PBE run on B20 PtAl finished: density of states within about 0.2 eV of the Fermi level = 0.179 states/eV per atom
LDA run on GaAl₂BAs₄ in No. 8 finished: computed smallest direct gap = 0.309 eV
revTPSS run on WNb₃Mo₂C₃ in No. 156 finished: density of states within about 0.2 eV of the Fermi level = 0.371 states/eV per atom
PBE run on GeSnI₄, two-dimensional crystal, biaxially strained in plane by +1.5% finished: electron effective mass = 0.26 m_e